Simulation summary

With HSE06, we obtain for the Co-Ga-Al compound CoGaAl2 (Cmcm) a N(E) within ~0.2 eV of EF of 0.225 states/eV per atom.

Calculations on the Ba-Sr-Mg compound BaSr2Mg (Fm-3m) with LDA+SOC (remark: doubtful) yield a N(E) within ~0.2 eV of EF of 1.042 states/eV per atom and a mean carrier speed at the Fermi energy of 2.750 10⁵ m/s.

Calculations on TaNbGe (tantalum niobium germanide) (Fmmm) (uniaxially strained by -1% along [001]) with WC yield a N(E) within ~0.2 eV of EF of 0.625 states/eV per atom.

Calculations on Zr2VB4 (Immm) with TM yield a N(E) within ~0.2 eV of EF of 0.432 states/eV per atom.

With TM, we obtain for Al2In2N2PAs (Pmm2) (-1% (100) biaxial strain) a N(E) within ~0.2 eV of EF of 0.245 states/eV per atom, a strain energy of 1.518 meV atom⁻¹ and an average in-plane stress (tensile positive) of -1.306 GPa.

With PBEsol, we obtain for the Nb-Pt-Cu compound NbPtCu4 (F-43m) (-1.6% (110) biaxial strain) a N(E) within ~0.2 eV of EF of 0.601 states/eV per atom, a strain energy of 7.562 meV atom⁻¹ and an average in-plane stress (tensile positive) of -6.127 GPa.

Calculations on WGe2 (tungsten germanide) (I4/mmm) (uniaxially strained by -1% along [110]) with optB88-vdW yield a N(E) within ~0.2 eV of EF of 0.326 states/eV per atom, a mean carrier speed at the Fermi energy of 4.567 10⁵ m/s, a strain energy of 1.620 meV atom⁻¹ and a σ (uniaxial, tension positive) of -3.375 GPa.

Calculations on the Ba-Al-Au compound Ba2AlAu (Amm2) (keeping the Ba2MgAu lattice) with PBEsol yield a N(E) within ~0.2 eV of EF of 0.928 states/eV per atom, a mean carrier speed at the Fermi energy of 2.658 10⁵ m/s, a free-carrier plasma energy averaged over all directions of 2.436 eV and a direction-averaged ρλ of 27.75 10⁻¹⁶ Ω m².

Calculations on the Co-Ru-Ag compound CoRuAg (I4mm) with r2SCAN yield a N(E) within ~0.2 eV of EF of 0.950 states/eV per atom, a mean carrier speed at the Fermi energy of 3.551 10⁵ m/s, an electron spin polarization in an energy window around EF of 9.07 % and a largest local spin magnetic moment μ_spin of 1.830 Bohr magnetons.

With HSEsol, we obtain for the Ti-Cu-Al compound TiCu4Al (F-43m) a N(E) within ~0.2 eV of EF of 0.572 states/eV per atom.

With HSE06, we obtain for Ca2HfTaSb4 (calcium hafnium tantalum antimonide) (P2/m) a N(E) within ~0.2 eV of EF of 0.373 states/eV per atom.

With rev-vdW-DF2, we obtain for Nb3CN2 (Amm2) a N(E) within ~0.2 eV of EF of 0.257 states/eV per atom.